When the O_i–H_i pair in 4H-silicon carbide (4H polytype, charge +1, Cs symmetry, atom: the defect's O, with 1 C and 2 Si as neighbours) is calculated with r²SCAN, the largest eigenvalue of the on-site force-constant matrix (all other atoms held fixed) is 45.5 eV/Å², the second-largest eigenvalue of the single-atom Hessian (all other atoms frozen) is 26.8 eV/Å² and the smallest eigenvalue of the on-site force-constant matrix with all other atoms held fixed is 5.85 eV/Å².
When an O atom (neighbours In at 2.04 Å (which has 4 O), In at 2.11 Å (6 O), In at 2.15 Å (5 O); 3.33 Å from the defect) at an O vacancy (charge +1; the missing O was bonded to 4 In; nearest metals In at 2.0 Å, In at 2.3 Å, In at 2.6 Å, In at 3.4 Å and In at 3.9 Å) in amorphous InGaO_x (In/Ga = 3/1) is calculated with HSE06 on r2SCAN geometries (remark: a learned potential made the glass; it may ionize in a larger cell; this form is never the stable one in HSE06), the spin-up minus spin-down s-electron count in the atomic PAW sphere is 0.005 electrons and the on-site p spin magnetisation within the PAW radius is 0.049 electrons.
We ran optB88-vdW//rev-vdW-DF2 on Ti(NH2)(HI)I adsorbed on the N/Ti termination of TiN(100) (remark: the same calculation in rev-vdW-DF2 missed its lab check; some starts fell apart, so it may be short-lived) and found that its ΔE_form (ref. Ti(s), HI(g), NH3(g), H2(g)) is -3.72 eV.
We ran rev-vdW-DF2//PBE0-D3(BJ) on the gas-phase reaction Hhfac → CF3C(OH)CHCO + CF3 (Hhfac: hexafluoroacetylacetone (enol), hfac: hexafluoroacetylacetonate) (remark: not checked against measurements) and found that its molar enthalpy of reaction at 298 K is 356.7 kJ/mol.
We ran LAK on r2SCAN geometries on a Zn atom (bonded to 4 O; to 5 O without the defect; 2.23 Å from the defect) at an O vacancy (charge 0; the missing O was bonded to 1 Ga and 2 Zn; nearest metals Zn at 1.4 Å, Ga at 1.5 Å, Zn at 2.2 Å, Ga at 3.2 Å and Ga at 3.5 Å) in amorphous GaZnO_x (Ga/Zn = 1/2) (remark: such values missed their lab check; a learned potential made the glass) and found that its C_Q(⁶⁷Zn) is 47.8 MHz.
We ran rev-vdW-DF2 on a bilayer of WSSe (S-W-Se from the bottom) on WSSe (Se-W-S from the bottom) in AbA CbC stacking (stacking order: bottom → top, anions: uppercase) (remark: not checked against measurements) and found that its valence-band maximum (VBM) vs. vacuum above the slab is -4.762 eV and its vacuum-aligned CBM (top-side vacuum reference) is -3.635 eV.
We ran transition-state theory on r2SCAN+rVV10 on the etch step (*O)2SiF2 + COF2(g) → (*O)SiF3 + *OCOF (COF2 breaking the Si-O back bond; once the site has reacted with 1 HF) on α-cristobalite SiO2(101) with 4.9 single silanols per nm² (1.63 nm² cell) (remark: this method missed its lab check on barriers) and found that its log₁₀[r(1 Torr, 25 °C)/s⁻¹] for reaction from the gas phase (r per free site) is -25.3, its log₁₀[r(1 Torr, 250 °C)/s⁻¹] for reaction from the gas phase (r per free site) is -14.3, its log₁₀[r(1 Torr, 600 °C)/s⁻¹] for reaction from the gas phase (r per free site) is -8.3, its log10 k (k in s⁻¹, reaction from the adsorbed state, 25 °C) is -21.1, its log10 k (k in s⁻¹, reaction from the adsorbed state, 250 °C) is -7.2 and its log10 k (k in s⁻¹, reaction from the adsorbed state, 600 °C) is 0.2.
We ran r2SCAN-D4/SMD//B3LYP-D4 on the reaction of HCl with Sc(OH)F(H2O)–OSc(OH)2(H2O) (model compound for Sc2O3) that cleaves the Sc–O linkage in aqueous solution (3 additional explicit water molecules, 1 M preassociated etchant, incoming ligand binds to the metal first) (remark: this method missed its lab check; the change with temperature is unreliable; the metal has fewer neighbors than in many solids, so may react far more easily than its film; the metal may hold too few waters; ωB97M-V's barriers on metals are below measured ones; forms with a further bridge, which can be much lower, were left out) and found that its lg(k/s⁻¹) per bond from Eyring theory at 80 °C and c(preassociated etchant) = 1 mol/L is 5.3.
When polar o-Hf0.5Zr0.5O2 co-doped on the cation sublattice with La (6.25%) and Ta (6.25%) (fully relaxed at zero stress, one Hf14Zr14La2Ta2O64 special quasirandom structure, uniform switching path that exchanges the polar and spacer layers) is calculated with r²SCAN (remark: not checked against measurements), the energy of the switched state referenced to the as-built state, dopants staying on the same sites is -4.0 meV per formula unit and the P_sp (half the switching charge along c) is 49.9 μC cm⁻².
We ran HSE06-D3(BJ)//r2SCAN+rVV10 on the reaction [C5HF6O2]* + Ru(EtCp)2 → EtCp* + [C5HF6O2]Ru(EtCp) (Ru(EtCp)2 = bis(ethylcyclopentadienyl)ruthenium) at a full inhibitor layer of hexafluoroacetylacetone (enol) (bound by Hhfac + NH2* → C5HO2F6* + NH3; 1.7 per nm²) on NH2/NH-terminated amorphous Si3N4 (4.3 NH2/nm², 4.3 NH/nm²) (in-plane cell area 1.16 nm²) (remark: not checked against measurements; from a constrained structure, not a true saddle; its edge-sharing tetrahedra may be unusually reactive; one patch of a glass that a learned potential made; the slab has a lower form) and found that its TS energy relative to separated reactants is 4.89 eV and its activation energy from the adsorbed state is 5.48 eV.
We ran rev-vdW-DF2 on the reaction cyclo[CH2CHCHCHCHCH]* → C6H6* + H* on Mo/N-terminated β-Mo2N(001) (remark: this method missed its lab check) and found that its reaction barrier measured from the adsorbed reactant is 0.22 eV.
We ran PBE0-D3(BJ)//ωB97X-D3(BJ) on the gas-phase ion-pair formation e⁻ + BF3(SMe2) → BF3⁻ + Me2S⁺ + e⁻ (remark: not checked against measurements) and found that its reaction threshold energy from thermochemistry at 0 K is 9.35 eV.
When the As_S defect in triclinic Ge4Se3S (P-1) (ordered alloy) is calculated with DD-RSH-CAM, the nearest-neighbor As-Ge distance (charge state 0) is 2.52 Å, the As off-site displacement, q = 0 is 0.28 Å, the nearest-neighbor As-Ge distance (charge state -1) is 2.53 Å and the As off-site displacement, q = -1 is 0.18 Å.
We ran transition-state theory on optB88-vdW//r2SCAN+rVV10 on bis(ethylcyclopentadienyl)ruthenium adsorbed on a full inhibitor layer of ethanol (bound by EtOH → C2H5O* + ½ H2; 5.9 per nm²) on pristine Mo(110) (in-plane cell area 1.54 nm²) (remark: not checked against measurements; with estimated vibrations) and found that its Arrhenius activation energy E_a,des for desorption of the intact molecule, T = 250 °C is 0.72 eV, its log10 of the molecular desorption rate constant in s⁻¹ at 150 °C is 9.6, its log10 of the molecular desorption rate constant in s⁻¹ at 250 °C is 11.3 and its log10 of the molecular desorption rate constant in s⁻¹ at 350 °C is 12.4.
We ran r²SCAN on tetragonal (P42/nmc) HfO2 with Ca on 3.12% of the cation sites and compensating vacancies on 1.56% of the O sites (clamped to the polar phase's (111) plane at 0% biaxial strain, in its own lowest orientation, one quasi-random Hf31CaO63 cell) (remark: the same calculation in r2SCAN+rVV10 missed its lab check; the tetragonal cell is distorted, and is tetragonal only on average) and found that its ΔE relative to the polar Pca2_1 film is 54.0 meV per formula unit.
When the P_i defect in triclinic HZO (HfZrO4) (P-1) (ordered alloy) is calculated with r²SCAN, the nearest-neighbor P-O distance (charge state +5) is 1.63 Å, the nearest-neighbor P-O distance (charge state +3) is 1.59 Å, the nearest-neighbor P-O distance (charge state +1) is 1.72 Å, the nearest-neighbor P-O distance (charge state -1) is 1.75 Å and the nearest-neighbor P-Zr distance (charge state -3) is 2.44 Å.
We ran RPBE on rhombohedral lithium niobate (LiNbO3) (R3c) (LiNbO3-type phase, stretched in the [10-10] direction under uniaxial stress conditions) and found that its tensile Cauchy stress σ at a strain of 5.6% is 4.06 GPa, its tensile Cauchy stress σ at a strain of 6.2% is 3.85 GPa and its tensile Cauchy stress σ at a strain of 7.5% is 3.54 GPa.
We ran r2SCAN+rVV10 on a 3-atom Ir cluster on bare hexagonal La2O3(0001) (lowest-energy configuration found, surface reaction allowed) (remark: this method missed its lab check; may include a change of the surface itself; it reacts with the surface, and a lower structure may well be missing) and found that its per-atom dissociation energy of the supported cluster into isolated adatoms is 1.54 eV, its formation energy per atom with respect to bulk metal is 2.96 eV and its cohesive energy per atom of the adsorbed cluster, including its bonding to the surface, vs. free atoms (positive = bound) is 4.62 eV.
When the Co–Au pair (neutral atoms, isolated) (collision: head-on, energy: CM frame, electronic state: lowest found) is calculated with scalar-relativistic ωB97M-V (remark: not checked against measurements), the closest-approach distance at 1 eV is 1.893 Å, the closest-approach distance at 3 eV is 1.794 Å, the closest-approach distance at 10 eV is 1.604 Å, the closest-approach distance at 30 eV is 1.375 Å, the closest-approach distance at 100 eV is 1.105 Å and the closest-approach distance at 300 eV is 0.873 Å.
We ran r²SCAN on the H_i–V_O pair in tetragonal hafnium silicate (HfSiO4) (I41/amd) (charge +1, Cs symmetry, atom: the defect's H, with 1 Si and 1 Hf as neighbours) (remark: the H fills the vacancy) and found that its angle at the hydrogen atom between its bonds to Si and Hf is 161 °.
We ran vdW-DF2 on InCl3 adsorbed on the clean Ir(111) surface (coverage 0.98 per nm², reacted: split into InCl2 (on Ir) and Cl (on Ir), 1 In-Cl bond opened) (remark: the same calculation in r2SCAN+rVV10 missed its lab check; counts from the monomer, though the vapour can be largely dimers; other products may be lower) and found that its reactive adsorption energy relative to the gas-phase molecule (negative = exothermic) is -1.83 eV.
When polar orthorhombic (Pca21) HfO2 with N on 3.12% of the anion sites and compensating vacancies on 1.56% of the O sites (stress-free, Hf32O61N2 cell, uniform polarization reversal with the polar and spacer layers swapping roles) is calculated with r²SCAN (remark: not checked against measurements; another path to the same state is lower), the energy barrier for polarization reversal is 87.5 meV per formula unit.
We ran rev-vdW-DF2//r2SCAN+rVV10 on the reaction C6H18NSi2* + H2O → SiMe3(NHSiMe3) + OH* at a full inhibitor layer of hexamethyldisilazane (bound by SiMe3(NHSiMe3) → Si2C6H18N* + ½ H2; 1.9 per nm²) on pristine Ru(0001) (in-plane cell area 1.57 nm²) (remark: r2SCAN+rVV10 missed its lab check on layers' densities and losses) and found that its activation energy from the adsorbed state is 0.88 eV, its TS energy relative to separated reactants is 0.42 eV, its largest barrier from any local minimum along the path is 1.12 eV, its energy of the adsorbed products relative to the separated reactants is -0.13 eV, its energy of the separated products relative to the separated reactants is 0.63 eV and its E_des of the gaseous product is 0.75 eV.
We ran r2SCAN+rVV10 on La,Ta co-doped antipolar orthorhombic Pbca Hf0.5Zr0.5O2 with 3.12% La and 3.12% Ta on the cation sites (stress-free, Hf15Zr15LaTaO64 SQS supercell, one configuration) and found that its ECN of La is 6.9, its average bond distance of La to its bonded neighbors is 2.370 Å, its ECN of Hf is 6.8, its average bond distance of Hf to its bonded neighbors is 2.137 Å, its ECN of Zr is 6.8 and its average bond distance of Zr to its bonded neighbors is 2.149 Å.
We ran harmonic transition-state theory on r2SCAN+rVV10//rev-vdW-DF2 on the SiH3SiH2SiH2* → SiH3SiH2* + SiH2* step on ruthenium/silicon-terminated CsCl-type RuSi(110) (remark: the same calculation in rev-vdW-DF2 missed its lab check on barriers; a bond is so stretched that an adsorbate may be little more than its pieces; the barrier may be too low, as DFT didn't follow the whole path) and found that its log10 of the reverse rate constant in s⁻¹ at 300 °C, per site at unit coverages is 6.7.
We ran r²SCAN on Al_Ni at the (011) twin boundary of MnP-type NiSi (1 solute atom per 0.66 nm²) (remark: not checked against measurements) and found that its free-surface minus interface segregation energy per solute atom (Rice-Wang, negative = embrittling), with the solute at its as-cleaved surface site is -0.74 eV, its segregation-induced change in ideal work of fracture per unit area, solute staying at its as-cleaved site is -0.18 J m⁻² and its solute segregation energy to the free surface of NiSi, substitutional bulk reference, no migration to another surface site after cleavage (negative favours segregation) is -1.43 eV.
We ran r2SCAN+rVV10 on an unsupported 6-cation-layer ZrO2 (100) slab cleaved from the antipolar Pbca phase (ε_∥ = +1.5% (biaxial), both faces clean, (hkl) in the 10.1 × 5.3 × 5.1 Å setting) (remark: not checked against measurements) and found that its average metal–oxygen bond distance for surface O bonded to 2 cations is 1.98 Å, its average Bader charge of surface O_2c is -1.22 e, its average metal–oxygen bond distance for surface O bonded to 4 cations is 2.25 Å and its average Bader charge of surface O_4c is -1.38 e.
When HfO2 in the polar orthorhombic Pca2_1 structure with La replacing 6.25% and Si replacing 3.12% of the cations, charge-balanced by vacancies on 1.56% of the O sites (stress-free, Hf29La2SiO63 SQS supercell, one configuration) is calculated with r2SCAN+rVV10 (remark: a more distorted form of the stress-free polar phase is lower), the mean Born charge of lanthanum is 4.30 e, the mean Born charge of hafnium is 5.17 e, the mean Born charge of silicon is 3.81 e and the mean Born charge of oxygen is -2.58 e.
When the reaction Ge2H6 → GeH2(GeH3)* + H* on H-terminated Ge(100)-(2×1), one H per surface dimer atom (1.28 nm² periodic slab, gas held at 10 Pa) is calculated with transition-state theory on rev-vdW-DF2//r2SCAN+rVV10 (remark: this method missed its lab check on sticking probabilities; with estimated vibrations), the log10(net TOF / s⁻¹) at 150 °C, without competing reactions is -14.8, the log10(net TOF / s⁻¹) at 250 °C, without competing reactions is -11.7, the log10(net TOF / s⁻¹) at 350 °C, without competing reactions is -9.7 and the log10(net TOF / s⁻¹) at 450 °C, without competing reactions is -9.2.
We ran PW6B95-D3(BJ)//ωB97X-D3(BJ) on the post-reactive complex in the gas-phase abstraction reaction of H atoms with VOCl3 to give VOCl2 and HCl (S = 1/2) (remark: not checked against measurements) and found that its relative enthalpy ΔH at 298 K (isolated reactants taken as zero) is -180.5 kJ/mol.
We ran r²SCAN on diffusion of the Si self-interstitial along the (103)[010] symmetric tilt grain boundary in C11b MoSi2 (remark: not checked against measurements) and found that its energy of the defect at the boundary minus that of the same defect in bulk MoSi2 is -0.79 eV.
When gaseous Fe(CO)3(SMe2) (name: tricarbonyl(dimethyl sulfide)iron) is calculated with r2SCAN-D4//ωB97X-D3(BJ) (remark: a ground state's spin is unsure), the S–T gap E_singlet − E_triplet (without ZPVE) is 0.13 eV.